| compound | symmetry | case | functional | remark | result |
|---|---|---|---|---|---|
| (100) tetragonal Ti4VGa3 surface | I4/mcm, tetragonal | 10.0 Å film | r²SCAN | doubtful | average nearest-neighbor distance 2.608 Å; distance between the top and bottom atomic planes of the slab 9.166 Å; min. internuclear distance 2.501 Å |
| CrNiP | Pnma | (010) surface, 5.2 Å film | r²SCAN | not the ground state | net magnetization 1.06 μ_B/atom |
| monoclinic barium indium oxide (Ba2In2O5) | C2/m, monoclinic | K_Ba center, 12.5% K | r2SCAN+rVV10 | - | total spin moment ms of the cell 1 μ_B; highest spin magnetic moment among all atomic sites 0.602 μ_B |
| orthorhombic Ru2CoPtAl4 | Cmmm, orthorhombic | neutral Pt_Ru center, 32-atom cell | r²SCAN | - | average nearest-neighbor outward relaxation at the defect site 0.021 Å; maximum displacement of a host atom from its unrelaxed position 0.064 Å |
| Sr5BiAs2 | Fmmm | Si substituting for As, 1 in 8 | PBEsol | - | average DOS within approximately ±0.4 eV of the Fermi level 0.317 states/eV per atom |
| cubic perovskite strontium ferrate(IV) | Pm-3m, cubic | In_Fe center, 1 in 7 | r²SCAN | - | length of lattice vector a 3.870 Å; mean distance between the dopant and its 6 nearest neighbours 2.086 Å; per-atom volume change ΔV/V0 3.392 % |
| Hf3Sn2Se5Te5 | P1 | - | rev-vdW-DF2 | - | average DOS within approximately ±0.4 eV of the Fermi level 0.236 states/eV per atom |
| (010) orthorhombic Pt4Pd3 surface | Immm, orthorhombic | 5.9 Å film | PBEsol | - | WF 5.57 eV |
| tetragonal zirconium oxide sulfide | P4/nmm, tetragonal | neutral V_Zr center, 24-atom cell | DD-RSH-CAM | doubtful | total spin moment ms of the cell 0.500 μ_B; highest spin magnetic moment among all atomic sites 0.461 μ_B |
| AgBC4N4 | P-43m | - | r²SCAN | - | electron effective mass m* 2.56 mₑ |
| Cs2VF6 | Fm-3m | - | LDA+U | - | highest spin magnetic moment among all atomic sites 1.031 μ_B |
| 2H-tantalum(IV) sulfide | P63/mmc, hexagonal | Sb_S center, 1 in 16 | r2SCAN+D3(BJ) | doubtful: the cells may differ in a second way, such as a distortion that only some of them made, so their differences needn't come from the stated change | average DOS within approximately ±0.4 eV of the Fermi level 0.570 states/eV per atom |
| (11-20) rhombohedral Sr2CuO2Br surface | R-3m, rhombohedral | 8.0 Å film | HSEsol | - | calculated minimum vertical band gap 3.056 eV |
| hexagonal MgCdZnO3 | P63mc, hexagonal | neutral Zn_Cd center, 48-atom cell, from the pure elements | r²SCAN | - | ΔEf -1.12 eV |
| Zr6C2N | P42/mnm | (100) surface, 10.8 Å film | PET-OMAD-S (machine-learned potential) | - | surface energy γ 2.18 J m-2 |
| (100) orthorhombic Au4ZnGe surface | Fddd, orthorhombic | 9.4 Å film | HSE06 | doubtful: it includes the strain energy of another functional's geometry | surface energy γ 0.45 J m-2 |